{"compound": "MgCd4O5", "space_group": "I4/m", "system": "(001) surface, 4.6 Å film", "method": "HSE06", "VBM depth below vacuum [eV]": 5.52}
{"compound": "tetragonal Hf3FePt12", "space_group": "#123", "system": "Zr_Hf (site 1 of 2), substituted fraction x = 1/6", "method": "r²SCAN", "a-axis lattice constant [angstrom]": 3.985, "unit cell dimension c [angstrom]": 15.89, "mean dopant–neighbour distance over the 12 closest atoms [angstrom]": 2.830, "volume change per atom [%]": 0.146}
{"compound": "LaAu6", "space_group": "C2/c", "method": "OFR2", "remark": "doubtful: it includes the strain energy of another functional's geometry", "enthalpy of formation [eV/atom]": -0.47}
{"compound": "ZrSn2S6", "space_group": "P-31m", "system": "sheet, 1 layer", "method": "HISS+SOC", "CBM effective mass [m_e]": 0.38}